| Formula | Symmetry | Method | Magnetic moment [μB/atom] |
|---|---|---|---|
| NaLaCo4B4 | P4/mmm | r2SCAN meta-GGA | 0.00 |
| Ba2PdH6 | I4/mmm | r2SCAN meta-GGA | 0.00 |
| CrF₃ | R3̄c, #167 | r2SCAN+U | 0.00 |
| Sb₂O₃ | R32, #155 | r2SCAN meta-GGA | 0.00 |
| MnBr₃ | P3₁, #144 | r2SCAN+rVV10 | 1.00 |
| Ba2CaNbO5(OH) | Cm | r2SCAN meta-GGA | 0.00 |
| SbBr2F | Cm | optB86b-vdW | 0.00 |
| Al₂Tc₂Ge | P3m1, #156 | r2SCAN meta-GGA | 0.25 |
| Cs₃PO₄ | R3m, #160 | DFT (PBEsol) | 0.00 |
| tetragonal BiLaOS₂ | - | rev-vdW-DF2 | 0.00 |
| Sn₂InI₄Cl | I4/mcm, #140 | r2SCAN meta-GGA | 0.00 |
| Sn₂Ca₅As₆ | Pbam, #55 | r2SCAN meta-GGA | 0.00 |